First-principles data

compound; symmetry; theory; remark; result
hexagonal titanium ruthenium telluride (Ti6RuTe2); P-62m; r²SCAN; -; volume 17.8 Å³ per atom
orthorhombic Rb2CrBr2Cl2; Cmce; r2SCAN+U+rVV10; -; "electrons per atom (filled shells, Cl 3p) 5.6; band centre from the valence band top (filled shells, Cl 3p) -3.89 eV"
tetragonal barium copper antimonide (BaCu2Sb3); I4/mmm; r2SCAN+rVV10; -; "nearest neighbours (Cu–Sb) 2.59 Å; nearest neighbours (Ba–Cu) 3.42 Å"
trigonal La3CO2; P-3m1; r²SCAN; -; "plasma frequency 3.66 eV; rms Fermi velocity 6.42 ×10⁵ m/s; resistivity times mean free path 23.8 ×10⁻¹⁶ Ω m²; lowest plasma frequency 3.00 eV; highest plasma frequency 3.94 eV; resistivity times mean free path along best axis 20.4 ×10⁻¹⁶ Ω m²"
tetragonal Ca-Au-Bi compound Ca5Au2Bi; I4/mcm; r²SCAN; -; "mean Bader basin volume (Ca) 17.3 Å³; mean Bader basin volume (Au) 43.8 Å³; mean Bader basin volume (Bi) 62.2 Å³"
NiRhPd4; C2/m; r²SCAN; -; "states at the Fermi level per eV per atom of its element (Ni 3d) 0.78; states at the Fermi level per eV per atom of its element (Rh 4d) 1.28; states at the Fermi level per eV per atom of its element (Pd 4d) 0.71"
tetragonal Hf-Ti-Pd compound HfTi2Pd2; I4/mmm; r²SCAN; -; "log moment slope with log volume 8.21; hydrostatic bulk modulus 148 GPa"
hexagonal Ca-Au-Bi compound Ca2Au3Bi; P6/mmm; r²SCAN; -; "wavelength (dip in reflectance) 550 nm; reflectance (dip in reflectance) 36 %"
C8H8CoN4O2S2; P21/c; r2SCAN+rVV10; -; "elastic constant (C11) 68.3 GPa; elastic constant (C12) 11.0 GPa; elastic constant (C13) 24.5 GPa; elastic constant (C22) 27.8 GPa; elastic constant (C23) 6.7 GPa; elastic constant (C33) 36.2 GPa"
ScTi3Sn2N2; P3m1; r²SCAN; -; bulk modulus 138 GPa
hexagonal Sr-Ni-Ga compound SrNi4Ga6; P-6m2; r²SCAN; -; "unscreened plasma energy of free electrons 4.89 eV; least unscreened plasma energy over polarisations 3.43 eV; lowest plasmon 14.29 eV; plasmonic quality −ε1/ε2 at 633 nm 0.56; sunlight absorbed by an opaque piece 34 %; daylight through a 10 nm film 29 %"
Rb2CaMnF6; Fm-3m; r2SCAN+U; -; "other spins edge below the valence band top 3.10 eV; other spins edge above the conduction band bottom 0.30 eV"
orthorhombic Li3(NH2)2I; Cmc21; r²SCAN; -; "nearest neighbours (N–H) 1.02 Å; nearest neighbours (Li–N) 2.00 Å; nearest neighbours (Li–I) 2.71 Å"
K2PaTaO6; P4mm; r2SCAN+SOC; -; "valence spin splitting 110 meV; valence spin splitting coefficient α 0.55 eV Å; conduction spin splitting 19 meV"
monoclinic magnesium palladium boride (MgPd3B); C2; r²SCAN; -; "mean Bader charge (Mg) 1.61 e; mean Bader charge (Pd) -0.56 e; mean Bader charge (B) 0.08 e"
tetragonal zirconium nickel germanide (ZrNi2Ge2); I4/mmm; r²SCAN; metallic, and in good metals electrons carry most of the heat; "electronic thermal conductivity by Wiedemann Franz at 300 K 39 W/(m K); bulk over shear modulus 2.60; longitudinal sound speed 5.53 km/s; transverse sound speed 2.79 km/s; mean sound speed 3.13 km/s; Debye temperature 381 K; minimum lattice thermal conductivity 1.0 W/(m K)"